Simulation summary

B3PW91 predicts that a lithium-for-zirconium substitution in cubic Zr₃N₄ (site fraction 1/12) has a theoretical highest occupied to lowest unoccupied eigenvalue gap of 0.000 eV. PBE0 predicts that a cadmium-for-aluminum substitution in GeAl₂O₄ (space group Ama2, no. 40) (site fraction 1/12) has a theoretical highest occupied to lowest unoccupied eigenvalue gap of 2.814 eV, a net spin magnetic moment per cell of 1 Bohr magnetons and a maximum site-projected spin moment of 0.193 Bohr magnetons.